rev-vdW-DF2//r²SCAN+rVV10 predicts that the reaction F(g) → F(surface) on initially bare 4H-SiC(11-20) after adsorption of 3.7 F per nm² (A = 1.07 nm² per surface cell) (remark: r2SCAN+rVV10 missed its lab check on metals) has a mean ΔE_rxn from zero up to this coverage of -5.57 eV.

HSE06 gives near-interface Si_Hf in an a-HfO2/a-InGaZnO4 stack (in the amorphous HfO2, 2.6 Å away from interface 1) (remark: one site in one model; a metastable level; this method missed its lab check) a (+1/0) charge transition level above the VBM of amorphous InGaZnO4 of 1.31 eV.

RPBE//r²SCAN+rVV10 predicts that the etch step (*Si)GeF3 + F2(g) → *SiF + GeF4(g) (F2 breaking the last Ge-Si back bond; once the site has reacted with 2 F2) on Si0.5Ge0.5(100)-(2×1) slab with every dimer atom bonded to a single F (initial bond lengths at one Ge site: Ge–F 1.70, 1.74, 1.75 Å, Ge–Si 2.38 Å, cell area 1.22 nm²) (remark: not checked against measurements; one random arrangement of the alloy) has an initial-state adsorption energy E_ads (negative values indicate binding) of 0.19 eV.

harmonic transition-state theory on RPBE//rev-vdW-DF2 gives the reaction SiH3N(CH3)2* → SiH2N(CH3)2* + H* on Si-terminated Mo3Si(110) precovered with 8.9 Cl per nm² (1.35 nm² cell) (remark: the layer rearranges into a higher form than its reference, and a lower one may exist; may be too fast, as any rise to the separated fragments isn't counted; the reactant is unbound in this method, so this means little) a log10 of the forward rate coefficient in s⁻¹ at 200 °C of -19.1, a log10 of the forward rate coefficient in s⁻¹ at 300 °C of -13.8 and a log10 of the forward rate coefficient in s⁻¹ at 400 °C of -10.1.

HSE06 gives interstitial H in amorphous Al-Sn-Zn oxide (Al:Sn:Zn = 1:2:4) (mean over 5 sites with 1 Sn + 2 Zn around the hydroxyl's O) (remark: a learned potential made the glass; not checked against measurements) a lowest single-hop barrier for proton transfer to another O, charge +1 of 0.62 eV.

rev-vdW-DF2//r²SCAN+rVV10 gives the reaction PbH* + F* + SiH4(g) → PbH2* + SiH3F(g) at a top Pb atom (originally bonded to 7 F) on β-PbF2 (111) surface (A = 1.35 nm² per surface cell) (remark: not checked against measurements; a state may be metastable; may include a rearrangement of the surface) a ΔE of ligand uptake of 0.32 eV.

LAK on r²SCAN geometries predicts that an O atom (bonded to 3 In; 3.99 Å from the defect) at an O vacancy holding one H (charge +1; as H on metal; the missing O was bonded to 4 In; nearest metals In at 2.0 Å, In at 2.1 Å, In at 2.2 Å, In at 2.9 Å and In at 3.5 Å) in amorphous In2O3 (remark: such values missed their lab check; a learned potential made the glass) has a ¹⁷O NMR quadrupolar coupling parameter C_Q of 4.24 MHz.

ωB97M-V/SMD//B3LYP-D4 with 12 explicit outer waters gives the reaction [Co(H2O)6]²⁺ + C5HF6O2⁻ ⇌ [Co(C5HF6O2)(H2O)4]⁺ + 2 H2O in aqueous solution (ligand, in any protonation state: hexafluoroacetylacetonate) (remark: this method missed its lab check; the method's mean absolute error on like measurements is 2.5 log units) a log10 of the stability constant at 25 °C of 5.7 and a standard reaction free energy ΔG° at 25 °C of -32.3 kJ/mol.

HSE06 on r²SCAN geometries predicts that an O atom (bonded to 1 Ga and 2 Zn; 3.44 Å from the defect) at an O vacancy with one H 3.9 Å away (charge -1; as H on metal; the missing O was bonded to 3 Ga; the metals nearest to the vacant site are Ga at 1.3 Å, Ga at 1.5 Å, Zn at 1.8 Å, Zn at 3.2 Å and Zn at 3.3 Å) in Ga-Zn-O in the amorphous phase (Ga:Zn at. ratio 1:1) (remark: such values missed their lab check; a learned potential made the glass; metals trap two of the electrons) has a ¹⁷O NMR quadrupolar coupling parameter C_Q of 5.17 MHz.

r²SCAN on HSE06 geometries predicts that the Si_Zr–Ti_Zr center in monoclinic ZrO2 (charge +1, spin 1/2, about C1 symmetry, nucleus: Zr with 7 O at 2.04 to 2.28 Å, 2.18 Å from the atom with the most spin) (remark: a lower, rearranged state exists; the isotropic part is numerically unsure by about 3 MHz; the isotropic part lacks core polarization; in a test radical the isotropic part was over 25% off the all-electron value) has an isotropic component of the ⁹¹Zr hyperfine tensor of 5.57 MHz.

rev-vdW-DF2//r²SCAN+rVV10 gives the removal of one surface atom as SiO(g) on rearranged form of bare C54-TiSi2(001), after adsorbing 11.5 O per nm² (A = 1.57 nm² per surface cell) (remark: not checked against measurements; a rebuilt layer, which a real surface needn't reach; an upper bound; r2SCAN+rVV10's magnetism here may be an artefact) a lowest-energy removal cost among the sites examined, any ligands taken off the surface of 4.15 eV.

PBEsol ΔSCF on r²SCAN+rVV10 geometries gives a C atom (in C4H9S; bonded to 2 H and 2 C; one of 2 alike) of reacted BuSH (split into C4H9S (on Si) and H (on Si)) on clean NiSi(010) (Pnma setting, b the shortest axis) (coverage 0.89 × 10¹⁴ cm⁻²) (remark: not checked against measurements; the thin slab distorts; the surface is metastable, as it has a lower form; other products may be lower; the hole is probably overscreened in this small cell) a core-level C 1s binding-energy shift (relative to C bonded to 2 H and 2 C in gaseous BuSH, the higher in binding energy of 2 such, after adding the adsorbate-free surface's work function) of -1.01 eV.

r²SCAN ΔSCF on r²SCAN+rVV10 geometries predicts that an N atom (in C12H31MoN4; bonded to C and Mo; one of 2 alike) of reacted Mo(NtBu)2(NMe2)2 (turned into C12H31MoN4 (with H from the slab, on O)) on amorphous Al2O3 surface at a coverage of 7.2 OH per nm² (coverage 0.45 × 10¹⁴ cm⁻²) (remark: not checked against measurements; one small patch, and a learned potential made the glass; the surface is metastable, as it has a lower form; other products may be lower) has a core-level N 1s binding-energy shift (relative to N bonded to C and Mo in gaseous Mo(NtBu)2(NMe2)2) of 0.67 eV, an initial-state part of the N 1s shift (relative to N bonded to C and Mo in gaseous Mo(NtBu)2(NMe2)2) of 1.24 eV and a final-state (screening) part of the N 1s shift (relative to N bonded to C and Mo in gaseous Mo(NtBu)2(NMe2)2) of -0.57 eV.

ωB97X-D3(BJ) predicts that the reactant complex of the gas-phase ligand exchange NiH(tmeda)Cl + AlH3 → NiH2(tmeda) + AlH2Cl (triplet; tmeda: tetramethylethylenediamine) has a d(Al–Cl) for the bond formed by the reaction of 4.25 Å and a Mayer bond index of the Al-Cl bond that the reaction creates of 0.02.

PBEsol gives the band of the symmetric C-H stretch of CH3 bonded to Si (one mode per cell) at the reacting site after the step SiHMe3 → SiMe3* + H* on clean Mo(110) (A_cell = 1.1 nm²) (remark: the product may have lower forms) a mean bond distance of the stretching bonds of 1.104 Å.

rev-vdW-DF2 with HSE06 band edges predicts that the La_Pb defect in clausthalite (PbSe) (Δμi = 0 for all elements, relative to the elemental phases) (remark: not checked against measurements) has a defect formation enthalpy with the Fermi energy at midgap of -3.62 eV and a stable charge state q at midgap EF of 1 e.